Calculated properties

With r2SCAN, we obtain for As2 In5 N1 P2 [R3m, rhombohedral] (remark: without LO-TO splitting) a highest-frequency Γ mode without LO–TO splitting of 509 cm⁻¹.

Calculations on Br4 Cl2 Rb2 Sn1 [C2/m, monoclinic] with PBEsol (remark: without LO-TO splitting) yield a highest-frequency Γ mode without LO–TO splitting of 286 cm⁻¹.